Calculated properties

rhombohedral thallium bismuth selenide in R-3m, no. 166; HSE06; assured HSE06 conduction-band complexity factor: 0.8; assured HSE06 electron DOS effective mass: 0.12 m₀; minimum direct CB1–CB2 splitting near the CBM (HSE06, up to 5 eV): 1.54 eV; heavier-carrier mean m* from HSE06: 0.18 m₀
rhombohedral SnSrSe2 in R-3m, no. 166; HSE06; assured HSE06 conduction-band complexity factor: 1.1; assured HSE06 electron DOS effective mass: 0.28 m₀; minimum direct CB1–CB2 splitting near the CBM (HSE06, up to 5 eV): 1.14 eV; heavier-carrier mean m* from HSE06: 0.37 m₀